Calculated properties

DFT-r2SCAN run on Si2CN4 (Aea2), Ar in an interstitial position (Ar_i) finished: distance between Ar and its nearest neighbor C in the 0 charge state = 2.71 Å, distance between Ar and its nearest neighbor C in the -2 charge state = 2.83 Å, distance between Ar and its nearest neighbor C in the -4 charge state = 2.83 Å